{"compound": "Au4Ga4Rb", "space_group": "No. 87", "method": "r²SCAN", "states at Fermi level with spin-orbit coupling [per eV per atom]": 0.17}